Computed values

Calculations on BeFe2PaO6 (space group P1) with HSE06 hybrid DFT yield a maximum absolute local magnetic moment on Fe (atomic-sphere integration) of 3.92 μ_B and a maximum absolute local magnetic moment on O (atomic-sphere integration) of 0.12 μ_B.
With r2SCAN+U, we obtain for LiNiAcF6 (space group P312) a me* of 24.00 mₑ.
With r2SCAN meta-GGA, we obtain for Ti₅Ru₆Al (space group Immm, no. 71) an unscreened free-carrier plasma energy ħω_p of 3.70 eV, a minimum Drude plasma frequency over polarization directions of 3.42 eV, a lowest plasmon energy ħω_pl of 11.38 eV, an opaque-surface solar absorptance α_sol of 44 %, a fraction of daylight transmitted by a 10-nm-thick film of 11 % and a width of the hyperbolic frequency range of 0.00 eV.
With r2SCAN meta-GGA, we obtain for Sc₂MgNi₂ (space group P4/mbm, no. 127) a Re(ε) at 633 nm of -6.1 and an ε″(633 nm) of 14.